First-principles data

compound; space group; functional; heat of formation [eV atom⁻¹]
Sn3TeSe8; R-3m; HSE06+D3(BJ); -0.31